| crystal | symmetry | case | functional | remark | magnetic moment per atom [Bohr magnetons per atom] |
|---|---|---|---|---|---|
| CrSi | P4/nmm | (001) slab, 10.3 Å film | PBEsol | - | 0.53 |
| Ni2MnFe | C2 | - | HSEsol | - | 2.05 |
| MnAgIn2Se3S | Cm | - | HSE06 | - | 0.57 |
| Rh4CoNi4 | I4/mmm | (100) slab, 7.6 Å film | r²SCAN | - | 1.02 |
| Co2P2O7 | C2/m | (110) surface, 10.0 Å film | r²SCAN | - | 0.55 |
| MnFe3Co2 | Cmmm | - | SOGGA | - | 2.22 |
| Nb2WVS8 | Pmm2 | - | HSE06+D3(BJ) | doubtful | 0.21 |
| Co2Cu5 | C2/m | (001) surface, 7.6 Å film | vdW-DF-cx | - | 0.50 |
| Mn2FeAl3 | P4/mmm | (110) slab, 8.0 Å film | vdW-DF | - | 0.99 |
| MnCoGa | I4mm | (110) slab, 6.3 Å film | PBEsol | - | 1.26 |
| Co2Ni3Al3 | Amm2 | - | PBEsol | - | 0.13 |
| Ir3Co2 | R-3m | - | LDA | - | 0.59 |